DFT results

According to DFT-r2SCAN, CsNa2LaI6 (space group R3) (remark: doubtful) has a directionally averaged hole effective mass (harmonic mean) of 1.859 m0.